Simulation summary

* monoclinic ZrO2 (P21/c), Os on Zr's site, charge -2: DFT-r2SCAN (remark: such values missed their lab check, which had only other elements) Zr 3d XPS binding energy shift from the pristine host (initial-state approximation, one atom 2.8 Å away from the defect center) -0.61 eV, initial-state Zr 3d ΔBE referenced to the defect-free host (1 atom, distance to defect center 3.3 Å, algebraic minimum over 2 nonequivalent sites at that distance) -0.49 eV, Zr 3d BE shift vs. defect-free bulk in the initial-state approximation (single atom 3.3 Å from the defect centre, higher-valued of 2 environments at this distance) -0.31 eV, Zr 3d XPS binding energy shift from the pristine host (initial-state approximation, one atom 3.5 Å away from the defect center) -0.36 eV, Zr 3d XPS binding energy shift from the pristine host (initial-state approximation, one atom 3.6 Å away from the defect center) -0.39 eV, Zr 3d XPS binding energy shift from the pristine host (initial-state approximation, one atom 3.7 Å away from the defect center) -0.48 eV
* a free-standing (001) film of 6 cation layers cut from monoclinic (P21/c) HfO2, 2×1 cell, bare, doped with 2 Sc for Hf and 1 O vacancy per 53 Å² cell, dopants in the second cation layer: r2SCAN+rVV10 (remark: not checked against measurements) E$_{sol}$(Sc), bixbyite Sc$_2$O$_3$ consumed, monoclinic HfO$_2$ released 0.687 eV per Sc, change in vacuum-level offset upon doping (face nearer the dopants minus far face) -0.42 eV
* single O atom adsorbed on monolayer 1T-PtS$_2$: transition-state theory on HSE06//r2SCAN+rVV10 (remark: the same calculation in r2SCAN+rVV10 missed its lab check on barriers; the prefactor is assumed, and may be tenfold off) per-path rate constant for hopping in the lowest-barrier direction at 25 °C 6.7e-31 s⁻¹, per-path rate constant for hopping in the lowest-barrier direction at 100 °C 3.6e-22 s⁻¹, per-path rate constant for hopping in the lowest-barrier direction at 250 °C 3.5e-12 s⁻¹, per-path rate constant for hopping in the lowest-barrier direction at 400 °C 1.3e-06 s⁻¹
* Ru (#194), (0001) cleavage through a layer of substitutional Co on Ru sites, 5.26 Co per nm² or 1 per 3 primitive cells of the plane, neutral cell, cut between atomic planes 2.13 Å apart: DFT-r2SCAN cohesive stress at a rigid separation of 2.2 Å 6.97 GPa
* amorphous Ga-Zn oxide (Ga:Zn = 5:1), Ga atom (bonded to 4 O at 1.83 to 1.90 Å), defect-free, quenched sample 5: r2SCAN with semicore states (remark: such values missed their lab check; a learned potential made the glass; the sign means little, as η is near 1) nuclear quadrupole coupling constant C_Q of ⁷¹Ga -19.9 MHz
* diffusion of the pair of substitutional B and a vacancy on Si sites along the coincidence interface of tetragonal MoSi2(110) with Ta-terminated WC-type TaN(0001), matched at 4:9 surface cells, rotated by 0.1°, TaN strained by 2.8% and 2.5%: RPBE (remark: the same calculation in r2SCAN missed its lab check; an idealized interface) E$_m$ along [$\bar{1}$11] 2.36 eV, migration barrier in the plane, perpendicular to [$\bar{1}$11] 2.36 eV, lowest activation energy for migration along the boundary minus that in the bulk 1.81 eV, migration barrier in the easiest direction minus the bulk's, plus the segregation energy -0.54 eV
* reaction SiH$_3$Cl* → SiH$_3$* + Cl* on Si-terminated CoSi$_2$(111) precovered with 6.3 CH$_2$CHCH$_2$ per nm², 1.12 nm² cell: r2SCAN+rVV10//rev-vdW-DF2 (remark: not checked against measurements; the surface itself rearranges; the layer rearranges into a higher form than its reference, and a lower one may exist; the search may have missed a lower arrangement of the layer) energy of reaction with all species adsorbed separately 0.58 eV
* BN (#216), vanadium at the B position, charge +1, spin 1/2, about D2d symmetry, nucleus: B with 4 N at 1.56 to 1.57 Å, 3.62 Å from the atom with the most spin, mean of 4 alike: r2SCAN on HSE06 geometries ¹¹B nuclear quadrupole coupling eQV_zz/h -0.12 MHz, net spin within the atom's Voronoi cell 0.000 electrons
* overall reaction Ni(PF$_3$)$_4$(g) + Si$_2$Cl$_6$(g) + 3H$_2$(g) = NiSi$_2$(s) + 4PF$_3$(g) + 6HCl(g): r2SCAN+rVV10//rev-vdW-DF2 (remark: this method missed its lab check, putting depositions too far uphill) reaction free energy ΔG(T = 400 °C, p$_i$ = 1 bar for each gas) 0.57 eV
* unsupported 6-cation-layer (100) slab cleaved from ferroelectric o-HfO$_2$ (Pca21), polar axis c, 1×2 cell, bare, doped with 1 Ta for Hf and 1 N for O per 51 Å² cell, dopants in the second cation layer: LDA on r2SCAN+rVV10 geometries (remark: not checked against measurements; the doped film is only metastable) energy of solution with monoclinic TaON as reactant and monoclinic HfO$_2$ as product 0.472 eV per Ta, change in vacuum-level offset upon doping (face nearer the dopants minus far face) -0.12 eV
* NiF$_2$ (110), ligand transfer F* + AlCl(CH3)2 → Cl* + AlF(CH3)2, which hands Cl to a top Ni atom (originally bonded to 5 F), 1.20 nm² cell: ωB97M-V//r2SCAN+rVV10 (remark: not checked against measurements) adsorption energy of the reactant in the initial state, negative when bound -2.21 eV
* 4-atom Pd cluster adsorbed on Si(111) whose top Si atoms each carry one CH$_3$, unreacted with the surface: r2SCAN+rVV10 (remark: this method missed its lab check; an atom lies within the surface; the lowest form lies wholly beneath the top layer; the two forms lie at unlike depths, so it's no preference of shape; the flat form isn't level) total energy difference, heaped or upright configuration minus flat-lying configuration 6.64 eV
* gaseous MnCp(CO)2(NCMe), name: (acetonitrile)dicarbonyl(cyclopentadienyl)manganese: ωB97M-V//ωB97X-D3(BJ) (remark: not checked against measurements; the double hybrid and the other functionals disagree; the ion may have a lower form) adiabatic EA with the anion optimized to a complex of weakly interacting fragments 0.67 eV
* substitutional W (Si site) at the (011) twin boundary of NiSi in the MnP structure, 3.01 solute atoms per nm²: PBEsol + Landauer transport (remark: the same calculation in r2SCAN missed its lab check on pure metals' clean boundaries; the solute changed the boundary's structure; may not be converged) solute contribution to the specific grain boundary resistance 1.01 fΩ m², area-normalized resistance 2.79 fΩ m², mean reflection coefficient for electrons 61.4 %, Landauer conductance per unit area 0.2201 ×10¹⁵ S/m²
* NiAl (#221), in tension along [210], other stresses relaxed: DFT-r2SCAN E (small strain) 169 GPa
* HfC (Fm-3m), interstitial Pt: RPBE on r2SCAN geometries (remark: not checked against measurements; it pushes an atom of C off its site) Pt defect formation energy (reference: elemental bulk Pt) 6.66 eV
* aminated m-HfO$_2$(001) (3.8 μ-NH$_2$ nm⁻², 3.8 μ-OH nm⁻²), B atom (bonded to 3 F, and to O of the surface) of intact adsorbed BF3, coverage 0.95 per nm²: r2SCAN on r2SCAN+rVV10 geometries (remark: the surface is metastable, as it has a lower form) net Bader charge of the boron atom in the ground state 2.45 e, Bader charge on core-ionised B, counting the hole's positive charge 2.31 e, ΔN$_{Bader}$ of the adsorbate (core-hole state minus ground state, overestimates charge transfer) 0.46
* TiSi (#62), Mg diffusion by exchange with a vacancy, on Si's site, paired with a vacancy of Si, axes b < c < a: RPBE on r2SCAN geometries (remark: the same calculation in r2SCAN missed its lab check; an upper bound) Q at fixed vacancy concentration 2.70 eV
* gas-phase ligand exchange Zr(N(CH$_3$)$_2$)4 + Si$_2$H$_6$ → ZrH(N(CH$_3$)$_2$)3 + CH$_3$N(CH$_3$)SiH$_2$SiH$_3$: ωB97X-D3(BJ) internuclear separation of the reacting Zr–N bond in the first reactant 2.05 angstrom, Mayer bond order in reactant 1 of the Zr–N bond involved in the reaction 0.90, Hirshfeld charge q_Zr in reactant 1 0.67 e, r(Si-H) for the reacting bond of reactant 2 1.49 angstrom, MBO of the reacting Si–H bond in reactant 2 0.95, second reactant's Hirshfeld charge on the reaction-site silicon atom 0.2 e
* a-InGaO (In:Ga = 1:5), In atom (neighbours O at 2.02, 2.08, 2.18 and 2.49 Å; H at 1.78 Å; nearest metal In at 3.12 Å; 1.78 Å from the defect) at interstitial H (charge -1; as H on metal; nearest metals In at 1.8 Å, In at 2.0 Å, Ga at 2.8 Å, Ga at 2.8 Å and In at 3.2 Å): DFT-r2SCAN (remark: not checked against measurements; a learned potential made the glass; usually not the lowest form at this charge; includes a lasting rearrangement of the glass; without the cell's charged background, about 0.2 eV higher per unit of positive charge; with the core hole its sign may differ) initial-state chemical shift of the In 1s binding energy from its mean in the defect-free film 0.22 eV, initial-state In 1s core-level shift (CLS) from the same atom's binding energy in the pristine structure -0.34 eV
* a-GaZnO (Ga:Zn = 2:1), Zn atom (bonded to 4 O; 3.88 Å from the defect) at an O vacancy (charge 0; the missing O was bonded to 3 Ga; nearest metals Ga at 1.6 Å, Ga at 1.7 Å, Zn at 3.4 Å, Zn at 3.4 Å and Ga at 3.5 Å): LAK on r2SCAN geometries (remark: such values missed their lab check; a learned potential made the glass; includes a lasting rearrangement of the glass) ⁶⁷Zn quadrupole coupling constant (C_Q) 20.1 MHz
* thermal ALD of Ni on Ni(111) from NiCp(NO), then H2, doses: 10 Pa for 2 s then 100 Pa for 10 s, with 5 s purges: a mean-field microkinetic model on optB88-vdW//rev-vdW-DF2 (worse than guessing on published processes) (remark: this model missed its lab check; the model has no sink for the precursor's carbon, so any that stays limits growth; no sign that the precursor is stable; the window has gaps) top of the ALD temperature window over a 50 to 400 °C sweep 400 °C
* the aqueous cleavage of the Ta-O bond of TaO(OH)2-OTaO(OH)2 (a cluster model of Ta2O5) by HF, 4 further explicit waters, etchant at 1 mol/L, a path on which the metal first binds the new group: LC-ωPBE-D3(BJ)/SMD//B3LYP-D4 (remark: this method missed its lab check; the vibrations don't confirm a saddle; includes the metal's uptake of water; the metal may hold too few waters; forms with a further bridge, which can be much lower, were left out) G(TS3, Ta-O breaking) − ΣG(isolated reactants) at 25 °C -69.2 kJ/mol
* amorphous In-Ga oxide (In:Ga = 1:1), In atom (bonded to 4 O; 3.32 Å from the defect) at an O vacancy with one H 2.1 Å away (charge -1; as H on metal; the missing O was bonded to 1 In and 2 Ga; the metals nearest to the vacant site are Ga at 1.4 Å, In at 1.7 Å, Ga at 2.5 Å, Ga at 3.4 Å and Ga at 3.4 Å): DFT-r2SCAN (remark: such values missed their lab check, which had only other elements; a learned potential made the glass; the structure isn't a minimum in HSE06; metals trap two of the electrons, and in HSE06 such forms are almost never as stable as charge +1) C_Q (e²qQ/h) of ¹¹⁵In -351 MHz, quadrupolar asymmetry parameter η$_Q$ 0.45
* gaseous Si3H8, name: trisilane: binary-encounter-Bethe (BEB) theory on G0W0 levels//ωB97X-D3(BJ) (remark: not checked against measurements) electron ionization (EI) cross-section peak energy 57 eV
* elementary step AlH(CH$_3$)$_2$* → AlH(CH$_3$)* + CH$_3$* on RhAl(110) (Al/Rh termination) precovered with 11.9 F per nm², 1.01 nm² cell: harmonic transition-state theory on RPBE//rev-vdW-DF2 (remark: the layer has a lower arrangement that the search missed; the surface itself rearranges; may include a further rebuilding of the surface; may be too fast, as any rise to the separated fragments isn't counted) decadic logarithm of the reactive sticking coefficient at 300 °C in the absence of blocking by the layer 0.0
* bare TaN(100) in the cubic structure following fluorine adsorption, 20.8 × 10¹⁴ cm⁻² F added, removal of one surface atom as TaF2(g), 0.77 nm² cell: r2SCAN+rVV10 (remark: not checked against measurements; a rebuilt layer, which a real surface needn't reach; an upper bound; r2SCAN+rVV10's magnetism here may be an artefact; the slab may be too thin; the starting surface has a lower form) energy cost of removal at the easiest site found, with any ligands abstracted from the surface 5.83 eV
* 4H-SiC(11$\bar{2}$0) with 7.5 HCl nm⁻² adsorbed on the initially clean surface, 1.07 nm² cell: rev-vdW-DF2//r2SCAN+rVV10 (remark: r2SCAN+rVV10 missed its lab check on level shifts) vacuum level offset between the modified and unmodified surfaces (modified minus unmodified), referenced to the bulk-like region of the slab 0.36 eV
* single adsorbed manganese atom on (111)-oriented gold strained 3% in biaxial tension: r2SCAN+rVV10 (remark: this method missed its lab check on metal adatoms) adsorption energy relative to the free atom (negative = bound) -3.013 eV
* the reaction Si2H6* → 2 SiH3* on Si-terminated Mo3Si(110) precovered with 5.9 I per nm², 1.35 nm² cell: optB88-vdW//rev-vdW-DF2 (remark: the same calculation in rev-vdW-DF2 missed its lab check on clean surfaces' barriers; it may split as it lands; the layer rearranges into a higher form than its reference, and a lower one may exist) forward barrier E$_a$,fwd, referenced to the adsorbed reactant 1.97 eV
* HCOOH adsorbed on Ir(111) precovered with 2.5 Me-amd per nm², 1.61 nm² cell, Me-amd: N,N'-dimethylacetamidinate: r2SCAN+rVV10//rev-vdW-DF2 (remark: the same calculation in rev-vdW-DF2 missed its lab check on clean surfaces; the clean surface's cell may differ in width; it binds differently on the clean surface) shift in adsorption energy vs. the clean surface (positive if weaker) 0.03 eV
* bare Ge(100), with buckled dimers (p(2×2)), surface Ge atom (bonded to 3 Ge, and to As of the adsorbate; 0.7 Å below the adsorbate-free surface's top heavy atom) beside intact adsorbed AsH3, coverage 0.78 per nm²: HSE06 ΔSCF on r2SCAN+rVV10 geometries (remark: its lab check passed, but had no case like this; a 3p hole stands in for the 3d one; at best metastable, as a reacted form is lower) Ge 3d5/2 BE (vs. E$_{vac}$ of the adsorbate-free surface, one-point calibration to experiment) 34.21 eV, ΔE$_B$(Ge 3d5/2) relative to the substrate line 0.39 eV